Simulation summary

r2SCAN predicts that Ba₃Mg₄Si₄ (barium magnesium silicide) in Immm has a reflectance at 450 nm of 56 %, a reflectance at 550 nm of 54 %, a reflectance at 633 nm of 51 % and a reflectance at 650 nm of 51 %.

r2SCAN gives Mn₂GaGe (manganese gallium germanide) in I4mm a reflectance at 450 nm of 53 %, a reflectance at 550 nm of 55 %, a reflectance at 633 nm of 54 % and a reflectance at 650 nm of 54 %.

r2SCAN+U+rVV10 predicts that LiTl2TiBr6 in C2/m has a formation energy per atom of -1.30 eV/atom.

r2SCAN gives AgGa4 in Imma a formation energy per atom of 0.10 eV/atom.